First-principles data

Within r2SCAN+rVV10, Hf₅P₂Te₄ (space group R3̄m) is found to have a Fermi-level DOS projected onto Hf 5d orbitals (per eV per Hf atom) of 0.41, a Fermi-level DOS projected onto P 3p orbitals (per eV per P atom) of 0.041, a Fermi-level DOS projected onto Te 5s orbitals (per eV per Te atom) of 0.006 and a Fermi-level DOS projected onto Te 5p orbitals (per eV per Te atom) of 0.092.
MoRh₂Ir (space group Cmcm) was studied in r²SCAN, where its Fermi-level DOS projected onto Mo 4d orbitals (per eV per Mo atom) equals 0.68, its Fermi-level DOS projected onto Rh 4d orbitals (per eV per Rh atom) equals 0.72 and its Fermi-level DOS projected onto Ir 5d orbitals (per eV per Ir atom) equals 0.66.
Within r2SCAN+rVV10, Y6NiTe5 (space group C2/m) is found to have a Fermi-level DOS projected onto Y 4d orbitals (per eV per Y atom) of 0.40, a Fermi-level DOS projected onto Ni 3d orbitals (per eV per Ni atom) of 0.13, a Fermi-level DOS projected onto Te 5s orbitals (per eV per Te atom) of 0.002 and a Fermi-level DOS projected onto Te 5p orbitals (per eV per Te atom) of 0.052.
ZrTi2Pd4As4 (space group Pm) was studied in r²SCAN, where its Fermi-level DOS projected onto Zr 4d orbitals (per eV per Zr atom) equals 0.17, its Fermi-level DOS projected onto Ti 3d orbitals (per eV per Ti atom) equals 0.43, its Fermi-level DOS projected onto Pd 4d orbitals (per eV per Pd atom) equals 0.077, its Fermi-level DOS projected onto As 4s orbitals (per eV per As atom) equals 0.004 and its Fermi-level DOS projected onto As 4p orbitals (per eV per As atom) equals 0.075.
Y5Cu3 (space group P-1) was studied in r²SCAN, where its Fermi-level DOS projected onto Y 4d orbitals (per eV per Y atom) equals 1.19 and its Fermi-level DOS projected onto Cu 3d orbitals (per eV per Cu atom) equals 0.082.
MgV6Ge6 (space group P6/mmm) was studied in r²SCAN, where its Fermi-level DOS projected onto V 3d orbitals (per eV per V atom) equals 0.74, its Fermi-level DOS projected onto Ge 4s orbitals (per eV per Ge atom) equals 0.010 and its Fermi-level DOS projected onto Ge 4p orbitals (per eV per Ge atom) equals 0.099.
PrPd₂Al (space group Pnma) was studied in r²SCAN, where its Fermi-level DOS projected onto Pr 5d orbitals (per eV per Pr atom) equals 0.62, its Fermi-level DOS projected onto Pd 4d orbitals (per eV per Pd atom) equals 0.16 and its Fermi-level DOS projected onto Al 3p orbitals (per eV per Al atom) equals 0.62.
Within r²SCAN, Zr₃NbIn₂ (space group Cmmm) is found to have a Fermi-level DOS projected onto Zr 4d orbitals (per eV per Zr atom) of 0.65, a Fermi-level DOS projected onto Nb 4d orbitals (per eV per Nb atom) of 1.09, a Fermi-level DOS projected onto In 5s orbitals (per eV per In atom) of 0.014 and a Fermi-level DOS projected onto In 5p orbitals (per eV per In atom) of 0.19.
Hf₂Ni₃Au (space group P4mm) was studied in r²SCAN, where its Fermi-level DOS projected onto Hf 5d orbitals (per eV per Hf atom) equals 0.37, its Fermi-level DOS projected onto Ni 3d orbitals (per eV per Ni atom) equals 0.28 and its Fermi-level DOS projected onto Au 5d orbitals (per eV per Au atom) equals 0.032.
Ni₄Zn (space group R3̄m) was studied in r²SCAN, where its Fermi-level DOS projected onto Ni 3d orbitals (per eV per Ni atom) equals 1.14 and its Fermi-level DOS projected onto Zn 3d orbitals (per eV per Zn atom) equals 0.009.
CoPt₉Cu₂ (space group P4/mmm) was studied in r²SCAN, where its Fermi-level DOS projected onto Co 3d orbitals (per eV per Co atom) equals 0.52, its Fermi-level DOS projected onto Pt 5d orbitals (per eV per Pt atom) equals 0.79 and its Fermi-level DOS projected onto Cu 3d orbitals (per eV per Cu atom) equals 0.25.
MgCu₄Zn (space group F4̄3m) was studied in r²SCAN, where its Fermi-level DOS projected onto Cu 3d orbitals (per eV per Cu atom) equals 0.11 and its Fermi-level DOS projected onto Zn 3d orbitals (per eV per Zn atom) equals 0.005.
Within r²SCAN, ScFeCo₂Sb₂ (space group Pmn2₁) is found to have a Fermi-level DOS projected onto Sc 3d orbitals (per eV per Sc atom) of 0.17, a Fermi-level DOS projected onto Fe 3d orbitals (per eV per Fe atom) of 0.11, a Fermi-level DOS projected onto Co 3d orbitals (per eV per Co atom) of 0.43, a Fermi-level DOS projected onto Sb 5s orbitals (per eV per Sb atom) of 0.013 and a Fermi-level DOS projected onto Sb 5p orbitals (per eV per Sb atom) of 0.17.
Zr10In3Bi3 (space group P-62m) was studied in r²SCAN, where its Fermi-level DOS projected onto Zr 4d orbitals (per eV per Zr atom) equals 0.77, its Fermi-level DOS projected onto In 5s orbitals (per eV per In atom) equals 0.006, its Fermi-level DOS projected onto In 5p orbitals (per eV per In atom) equals 0.10, its Fermi-level DOS projected onto Bi 6s orbitals (per eV per Bi atom) equals 0.005 and its Fermi-level DOS projected onto Bi 6p orbitals (per eV per Bi atom) equals 0.070.
Hf2TiNiPd3As4 (space group Pm) was studied in r²SCAN, where its Fermi-level DOS projected onto Hf 5d orbitals (per eV per Hf atom) equals 0.14, its Fermi-level DOS projected onto Ti 3d orbitals (per eV per Ti atom) equals 0.38, its Fermi-level DOS projected onto Ni 3d orbitals (per eV per Ni atom) equals 0.14, its Fermi-level DOS projected onto Pd 4d orbitals (per eV per Pd atom) equals 0.052, its Fermi-level DOS projected onto As 4s orbitals (per eV per As atom) equals 0.003 and its Fermi-level DOS projected onto As 4p orbitals (per eV per As atom) equals 0.059.
Within r²SCAN, Pd8SbTe2 (space group C2/m) is found to have a Fermi-level DOS projected onto Pd 4d orbitals (per eV per Pd atom) of 0.28, a Fermi-level DOS projected onto Sb 5s orbitals (per eV per Sb atom) of 0.069, a Fermi-level DOS projected onto Sb 5p orbitals (per eV per Sb atom) of 0.45, a Fermi-level DOS projected onto Te 5s orbitals (per eV per Te atom) of 0.067 and a Fermi-level DOS projected onto Te 5p orbitals (per eV per Te atom) of 0.43.
Within r²SCAN, BaPt₂ZnAl (space group I4̄m2) is found to have a Fermi-level DOS projected onto Ba 5d orbitals (per eV per Ba atom) of 0.43, a Fermi-level DOS projected onto Pt 5d orbitals (per eV per Pt atom) of 0.22, a Fermi-level DOS projected onto Zn 3d orbitals (per eV per Zn atom) of 0.007 and a Fermi-level DOS projected onto Al 3p orbitals (per eV per Al atom) of 0.59.
V₂Mo₃Cr (space group Cmmm) was studied in r²SCAN, where its Fermi-level DOS projected onto V 3d orbitals (per eV per V atom) equals 0.51, its Fermi-level DOS projected onto Mo 4d orbitals (per eV per Mo atom) equals 0.35 and its Fermi-level DOS projected onto Cr 3d orbitals (per eV per Cr atom) equals 0.47.
Cu3MnSe4 (space group P-43m) was studied in r²SCAN, where its Fermi-level DOS projected onto Cu 3d orbitals (per eV per Cu atom) equals 0.31, its Fermi-level DOS projected onto Mn 3d orbitals (per eV per Mn atom) equals 0.73 and its Fermi-level DOS projected onto Se 4p orbitals (per eV per Se atom) equals 0.54.
La₂Zn₂Sn (space group P4/mbm) was studied in r²SCAN, where its Fermi-level DOS projected onto La 5d orbitals (per eV per La atom) equals 0.77, its Fermi-level DOS projected onto La 4f orbitals (per eV per La atom) equals 0.078, its Fermi-level DOS projected onto Zn 3d orbitals (per eV per Zn atom) equals 0.008, its Fermi-level DOS projected onto Sn 5s orbitals (per eV per Sn atom) equals 0.032 and its Fermi-level DOS projected onto Sn 5p orbitals (per eV per Sn atom) equals 0.16.
Sr₂ZnGa (space group Fm3̄m) was studied in r²SCAN, where its Fermi-level DOS projected onto Sr 4d orbitals (per eV per Sr atom) equals 0.59, its Fermi-level DOS projected onto Zn 3d orbitals (per eV per Zn atom) equals 0.009, its Fermi-level DOS projected onto Ga 4s orbitals (per eV per Ga atom) equals 0.028 and its Fermi-level DOS projected onto Ga 4p orbitals (per eV per Ga atom) equals 1.48.
Within r²SCAN, Ba₂LuO₄ (space group I4/mmm) is found to have a Fermi-level DOS projected onto Ba 5d orbitals (per eV per Ba atom) of 0.055, a Fermi-level DOS projected onto Lu 5d orbitals (per eV per Lu atom) of 0.027, a Fermi-level DOS projected onto Lu 4f orbitals (per eV per Lu atom) of 0.53 and a Fermi-level DOS projected onto O 2p orbitals (per eV per O atom) of 0.85.
BiHfSe (space group P3m1) was studied in r2SCAN+rVV10, where its Fermi-level DOS projected onto Bi 6s orbitals (per eV per Bi atom) equals 0.018, its Fermi-level DOS projected onto Bi 6p orbitals (per eV per Bi atom) equals 0.25, its Fermi-level DOS projected onto Hf 5d orbitals (per eV per Hf atom) equals 0.84 and its Fermi-level DOS projected onto Se 4p orbitals (per eV per Se atom) equals 0.12.
Within r²SCAN, Y₃RhPt₂In₂Ge (space group Amm2) is found to have a Fermi-level DOS projected onto Y 4d orbitals (per eV per Y atom) of 0.68, a Fermi-level DOS projected onto Rh 4d orbitals (per eV per Rh atom) of 0.51, a Fermi-level DOS projected onto Pt 5d orbitals (per eV per Pt atom) of 0.16, a Fermi-level DOS projected onto In 5s orbitals (per eV per In atom) of 0.027, a Fermi-level DOS projected onto In 5p orbitals (per eV per In atom) of 0.60 and a Fermi-level DOS projected onto Ge 4s orbitals (per eV per Ge atom) of 0.022.
Sc₄B₃C₄ (space group Cmmm) was studied in r²SCAN, where its Fermi-level DOS projected onto Sc 3d orbitals (per eV per Sc atom) equals 0.36, its Fermi-level DOS projected onto B 2p orbitals (per eV per B atom) equals 0.18 and its Fermi-level DOS projected onto C 2p orbitals (per eV per C atom) equals 0.15.
Tl₂CeU₂Se₆ (space group C2/m) was studied in r2SCAN+rVV10, where its Fermi-level DOS projected onto Tl 6s orbitals (per eV per Tl atom) equals 0.001, its Fermi-level DOS projected onto Tl 6p orbitals (per eV per Tl atom) equals 0.008, its Fermi-level DOS projected onto Ce 5d orbitals (per eV per Ce atom) equals 0.074, its Fermi-level DOS projected onto Ce 4f orbitals (per eV per Ce atom) equals 0.25, its Fermi-level DOS projected onto U 6d orbitals (per eV per U atom) equals 0.041 and its Fermi-level DOS projected onto U 5f orbitals (per eV per U atom) equals 0.66.
Li₆Sb₂S₇ (space group C2/m) was studied in r²SCAN, where its Fermi-level DOS projected onto Sb 5s orbitals (per eV per Sb atom) equals 0.10, its Fermi-level DOS projected onto Sb 5p orbitals (per eV per Sb atom) equals 0.044 and its Fermi-level DOS projected onto S 3p orbitals (per eV per S atom) equals 0.082.
Mg2Au3Al2 (space group C2/m) was studied in r²SCAN, where its Fermi-level DOS projected onto Au 5d orbitals (per eV per Au atom) equals 0.069 and its Fermi-level DOS projected onto Al 3p orbitals (per eV per Al atom) equals 0.42.
Within r²SCAN, AgGaSn₂ (space group P4/mmm) is found to have a Fermi-level DOS projected onto Ag 4d orbitals (per eV per Ag atom) of 0.054, a Fermi-level DOS projected onto Ga 4s orbitals (per eV per Ga atom) of 0.089, a Fermi-level DOS projected onto Ga 4p orbitals (per eV per Ga atom) of 0.27, a Fermi-level DOS projected onto Sn 5s orbitals (per eV per Sn atom) of 0.11 and a Fermi-level DOS projected onto Sn 5p orbitals (per eV per Sn atom) of 0.34.
Au₂AgIn (space group I4/mmm) was studied in r²SCAN, where its Fermi-level DOS projected onto Au 5d orbitals (per eV per Au atom) equals 0.077, its Fermi-level DOS projected onto Ag 4d orbitals (per eV per Ag atom) equals 0.051, its Fermi-level DOS projected onto In 5s orbitals (per eV per In atom) equals 0.14 and its Fermi-level DOS projected onto In 5p orbitals (per eV per In atom) equals 0.39.
Within r²SCAN, W₂Cu₃Ga₈ (space group I4̄3d) is found to have a Fermi-level DOS projected onto W 5d orbitals (per eV per W atom) of 0.42, a Fermi-level DOS projected onto Cu 3d orbitals (per eV per Cu atom) of 0.063, a Fermi-level DOS projected onto Ga 4s orbitals (per eV per Ga atom) of 0.017 and a Fermi-level DOS projected onto Ga 4p orbitals (per eV per Ga atom) of 0.21.
Within r2SCAN+rVV10, MnTa₂NbS₈ (space group Pmm2) is found to have a Fermi-level DOS projected onto Mn 3d orbitals (per eV per Mn atom) of 0.49, a Fermi-level DOS projected onto Ta 5d orbitals (per eV per Ta atom) of 0.85, a Fermi-level DOS projected onto Nb 4d orbitals (per eV per Nb atom) of 1.44 and a Fermi-level DOS projected onto S 3p orbitals (per eV per S atom) of 0.14.